First-principles data

Sc12C5N (space group C2/m, No. 12) / DFT-r2SCAN / formation energy from the elements: -0.71 eV per atom